r²SCAN+rVV10 run on HgZnTe₂ [Pna2₁] finished: Bader volume averaged over Hg sites = 29.1 Å^3, Bader volume averaged over Zn sites = 17.0 Å^3, Bader volume averaged over Te sites = 39.3 Å^3
r2SCAN run on IrPdZnGa [P4mm] finished: Bader volume averaged over Ir sites = 18.3 Å^3, Bader volume averaged over Pd sites = 16.3 Å^3, Bader volume averaged over Zn sites = 10.5 Å^3, Bader volume averaged over Ga sites = 10.4 Å^3
r2SCAN run on Y₂Mg₃Pd₂ [C2/m] finished: Bader volume averaged over Y sites = 17.8 Å^3, Bader volume averaged over Mg sites = 14.9 Å^3, Bader volume averaged over Pd sites = 37.9 Å^3
r2SCAN run on SrHfTeO₆ [P3̄1c] finished: Bader volume averaged over Sr sites = 17.9 Å^3, Bader volume averaged over Hf sites = 10.2 Å^3, Bader volume averaged over Te sites = 8.5 Å^3, Bader volume averaged over O sites = 16.0 Å^3
r²SCAN+U run on MgTi2O4 [P1] finished: Bader volume averaged over Mg sites = 4.7 Å^3, Bader volume averaged over Ti sites = 8.7 Å^3, Bader volume averaged over O sites = 13.9 Å^3
r2SCAN run on SrGaSi [Pmmm] finished: Bader volume averaged over Sr sites = 20.1 Å^3, Bader volume averaged over Ga sites = 24.8 Å^3, Bader volume averaged over Si sites = 26.8 Å^3
r2SCAN run on ZrTi2Cu [P4/mmm] finished: Bader volume averaged over Zr sites = 20.4 Å^3, Bader volume averaged over Ti sites = 14.4 Å^3, Bader volume averaged over Cu sites = 18.9 Å^3
r2SCAN run on Al₂CrS₄ [P1̄] finished: Bader volume averaged over Al sites = 4.6 Å^3, Bader volume averaged over Cr sites = 11.8 Å^3, Bader volume averaged over S sites = 25.8 Å^3
r2SCAN run on SrNi₄Ge₆ [I4̄2m] finished: Bader volume averaged over Sr sites = 16.6 Å^3, Bader volume averaged over Ni sites = 12.8 Å^3, Bader volume averaged over Ge sites = 18.3 Å^3
r²SCAN+rVV10 run on Ag₂InSe₃ [Cc] finished: Bader volume averaged over Ag sites = 22.9 Å^3, Bader volume averaged over In sites = 21.2 Å^3, Bader volume averaged over Se sites = 31.2 Å^3
r2SCAN run on CaNi₂Zn₅ [Immm] finished: Bader volume averaged over Ca sites = 14.3 Å^3, Bader volume averaged over Ni sites = 16.3 Å^3, Bader volume averaged over Zn sites = 16.2 Å^3
r2SCAN run on Ca6Ir7Al16 [Fm-3m] finished: Bader volume averaged over Ca sites = 13.7 Å^3, Bader volume averaged over Ir sites = 38.2 Å^3, Bader volume averaged over Al sites = 8.8 Å^3